According to PBEsol on HSE06 geometries, Mo on In's site next to interstitial F in bixbyite In2O3 [Ia-3] (charge 0, spin 1, on the In site with 6 O at a mean 2.19 Å, about C1 symmetry, nucleus: F with 1 Mo at 2.07 Å, 2 In at 2.23 to 2.31 Å and 2 O at 2.33 to 2.37 Å, part of the defect, 2.07 Å from the atom with the most spin) (remark: in a test radical the isotropic part was over 25% off the all-electron value) has an isotropic part of the fluorine-19 hyperfine coupling of 7.01 MHz and a ¹⁹F axial hyperfine parameter (A∥ − a_iso)/2 of 13.4 MHz.
According to PBEsol on HSE06 geometries, the F-F pair (F_O–F_i) in monoclinic ZrO2 [P21/c] (charge +1, spin 1/2, on the O site with 3 Zr at a mean 2.09 Å, about C1 symmetry, nucleus: F with 1 O at 2.09 Å, 3 Zr at 2.18 to 2.63 Å and 1 F at 2.24 Å, part of the defect, 2.09 Å from the atom with the most spin) (remark: in a test radical the isotropic part was over 25% off the all-electron value) has an isotropic part of the fluorine-19 hyperfine coupling of 157 MHz and a ¹⁹F axial hyperfine parameter (A∥ − a_iso)/2 of 293 MHz.
According to r2SCAN on HSE06 geometries, the B-F pair (B_Si–F_O) in zircon-type HfSiO4 (charge -1, spin 1/2, about Cs symmetry, nucleus: F with 2 Hf at 2.06 to 2.18 Å, part of the defect, 2.64 Å from the atom with the most spin) (remark: this charge is never the stable one; in a test radical the isotropic part was over 25% off the all-electron value) has an isotropic part of the fluorine-19 hyperfine coupling of -1.94 MHz and a ¹⁹F axial hyperfine parameter (A∥ − a_iso)/2 of 1.54 MHz.
According to HSE06, F on O's site next to a vacancy of O in ZrSiO4 [I41/amd] (charge -2, spin 1/2, about Cs symmetry, nucleus: F with 2 Zr at 2.08 to 2.26 Å, part of the defect, 4.32 Å from the atom with the most spin) (remark: in a test radical the isotropic part was over 25% off the all-electron value) has an isotropic part of the fluorine-19 hyperfine coupling of -38.3 MHz and a ¹⁹F axial hyperfine parameter (A∥ − a_iso)/2 of -3.87 MHz.
At the PBEsol on HSE06 geometries level, the F-Sc pair (F_O–Sc_Hf) in m-HfO2 (charge +1, spin 1/2, on the O site with 3 Hf at a mean 2.08 Å, about C1 symmetry, nucleus: F with 2 Hf at 2.15 to 2.27 Å and 1 Sc at 2.19 Å, part of the defect, 2.78 Å from the atom with the most spin) (remark: in a test radical the isotropic part was over 25% off the all-electron value) shows an isotropic part of the fluorine-19 hyperfine coupling of 2.16 MHz and a ¹⁹F axial hyperfine parameter (A∥ − a_iso)/2 of 12.4 MHz.